r2SCAN meta-GGA gives PdTe2Se3 (Pm, No. 6) (remark: doubtful: the cell and its end members may not have kept one structure) a ΔE_mix vs. P2/m PdTe5 and P2/m PdSe5 of -45.11 meV/atom.